We ran r2SCAN+rVV10 and r2SCAN on orthorhombic Au₂(SeO₃)₂(SeO₄) (Cmc2₁, No. 36) (remark: signs depend on the cell's orientation) and found that its piezoelectric coefficient d15 is 11.9 pC/N, its piezoelectric coefficient d24 is 37.3 pC/N, its piezoelectric coefficient d31 is -1.1 pC/N, its piezoelectric coefficient d32 is -0.4 pC/N and its piezoelectric coefficient d33 is 8.6 pC/N.
We ran DFT (r2SCAN) on half-Heusler HfPdSn (F-43m, No. 216) (remark: signs depend on the cell's orientation) and found that its piezoelectric coefficient d14 is 1.7 pC/N.